a-Ga-Zn-O (cation ratio Ga:Zn = 2:1), H atom (neighbours Ga at 1.63 Å (which has 3 O), Zn at 1.87 Å (3 O); nearest O at 2.77 and 2.81 Å) at an O vacancy holding one H (charge 0; as H on metal; the missing O was bonded to 2 Ga and 1 Zn; nearest metals Zn at 1.7 Å, Ga at 1.8 Å, Ga at 2.2 Å, Zn at 3.8 Å and Zn at 3.8 Å) by DFT-r2SCAN (remark: not checked against measurements; a learned potential made the glass; the structure isn't a minimum in HSE06; it may ionize in a larger cell; this form is never the stable one in HSE06) -> isotropic hyperfine constant A_iso of ¹H 33.9 MHz, ¹H A-tensor principal value (smallest by absolute value) 30.6 MHz, principal hyperfine parameter A_ii of ¹H (second largest in magnitude) 31.6 MHz, ¹H HFCC (largest-magnitude principal component) 39.6 MHz
vitreous Na2Si2O5, one N2 molecule, at one cell's bottleneck, in a ring of 2 Na, 4 Si and 6 O atoms, centred 2.23 Å from the nearest atom of the undisturbed glass, closest contact N to Na 2.44 Å by r2SCAN+rVV10 (remark: a learned potential made the glass) -> jump length across the barrier 4.7 angstrom, largest net host-atom displacement for the hop across the barrier 1.2 angstrom, hopping barrier for that one jump from its shallower minimum, using coarser settings 0.35 eV, ΔE‡ for that one hop from the deeper to the shallower site (coarser settings) 0.70 eV
vacant O site with NH introduced, near the interface of amorphous HfO2 on amorphous In2O3, distance from interface 1 into the amorphous HfO2: 0.0 Å by DFT-HSE06 (remark: one site in one model; the glass itself may hold the carrier; the passivant doesn't stay bonded at the defect; the defect moves or rebonds away from this site; its depth differs with its charge; this method missed its lab check) -> (+5/0) charge transition level above the a-In2O3 VBM 1.70 eV
α-cristobalite SiO2(101) with 4.9 single silanols per nm², band of the C-C stretch of CH bonded to two C and Ru (mixed with the bend of CH bonded to two C and Ru; the higher in wavenumber of 2 such; 2 modes per cell) at the reacting site after the step O-H* + RuCpEt(CO)2 → O-Ru(C5H5)(CO)2* + C2H6, 1.6 nm² cell by r2SCAN+rVV10 (remark: the product may have lower forms) -> average bond length for the stretching mode 1.427 angstrom, Cartesian force constant of the bonded pair projected onto the bond axis 27.8 eV/Å², portion of the band attributable to the stated motion 72 %
HfZrO4 (space group Pc), La on Hf's site, net spin 2 μB at charge +1 and 1 μB at charge 0 by DFT-HSE06 (remark: the same atoms are lower as another defect; from an extrapolated curve; such values missed their lab check) -> Franck–Condon shift d_FC in charge state +1, from the geometry of charge state 0 1.07 eV, mean number of phonons emitted (Huang–Rhys factor) on relaxing in charge state +1 from the charge 0 geometry 32
monoclinic HfO2, pair made of W incorporated on the Hf sublattice and Sn incorporated on the Hf sublattice, charge -2, spin 1, about C1 symmetry, nucleus: W with 7 O at 1.97 to 2.21 Å, part of the defect and with the most spin by DFT-HSE06 (remark: transition-metal guests' couplings missed their lab check; much of the isotropic part may be the PAW potential's error; the PAW potential made test molecules' isotropic parts too large; the orbital term is left out, and may be large; the isotropic part lacks core polarization; in a test radical the isotropic part was over 25% off the all-electron value) -> ¹⁸³W hyperfine tensor principal value of smallest magnitude -159 MHz, tungsten-183 principal hyperfine parameter (middle by magnitude) -179 MHz, largest-magnitude principal value of the ¹⁸³W hyperfine tensor -198 MHz
H-terminated Si(100)-(2×1) (one H per dimer atom), band of the antisymmetric deformation of CH3 bonded to C (mixed with the scissor of CH2 bonded to C and N; 15 modes per cell) at the reacting site after the step Si-H* + Hf(NEt2)4 → Si-Hf(NEt2)3* + HNEt2, cell area 1.2 nm² by r2SCAN+rVV10 (remark: the product may have lower forms) -> harmonic vibrational frequency (intensity-weighted average) 1469 1/cm, harmonic vibrational frequency upon H-to-D isotopic substitution 1059 1/cm
amorphous In-Ga-Zn oxide (In:Ga:Zn = 5:1:3), O atom (bonded to 3 In and 1 Zn; 2.77 Å from the defect) at an O vacancy holding one H (charge -1; as H on metal; the missing O was bonded to 3 In and 1 Zn; nearest metals In at 1.6 Å, In at 2.0 Å, Zn at 2.1 Å, In at 2.7 Å and In at 3.4 Å) by HSE06 on r2SCAN geometries (remark: such values missed their lab check; a learned potential made the glass; it may ionize in a larger cell; metals trap two of the electrons, and in HSE06 such forms are almost never as stable as charge +1; the sign means little, as η is near 1) -> ¹⁷O QCC (C_Q) 2.77 MHz
C (space group Fd-3m), N on C's site next to a vacancy of C, net spin 2 μB at charge -1 and 1 μB at charge -2 by DFT-HSE06 (remark: such energies were too low in their lab check) -> photon energy of vertical emission on electron capture at charge -1, if radiative 0.29 eV, vertical absorption energy for exciting an electron from the defect at charge -2 to the conduction band 0.52 eV, vertical PL energy, valence band hole captured by the defect at q = -2 4.78 eV, vertical optical transition energy for hole ionization at q = -1 5.00 eV
rutile SnO2 (space group P4_2/mnm), Cr incorporated on the Sn sublattice, charge +1, spin 1/2, about D2h symmetry, nucleus: Cr with 6 O at 1.89 to 1.90 Å, part of the defect and with the most spin by DFT-HSE06 (remark: transition-metal guests' couplings missed their lab check; the ground state is unsure; the orbital term is left out, and may be large) -> smallest-magnitude principal value of the ⁵³Cr hyperfine tensor 0.34 MHz, intermediate-magnitude principal value of the ⁵³Cr hyperfine tensor 11.1 MHz, ⁵³Cr A-tensor principal component of largest magnitude 80.6 MHz, core-polarization correction to the Fermi-contact hyperfine coupling of chromium-53 76.9 MHz
Ni(tmeda)Cl2 adsorbed on Ni/Si-terminated NiSi(111) precovered with 3.9 I per nm², 1.54 nm² cell, tmeda: tetramethylethylenediamine by rev-vdW-DF2 -> Bader charge on the adsorbate (net) -0.56 e, ΔΦ_ads -1.27 eV, highest harmonic vibrational frequency of the adsorbate 3053 1/cm
gaseous Hf(CH3O)(NH2)3 by ωB97X-D3(BJ) -> μ_tot 0.53 D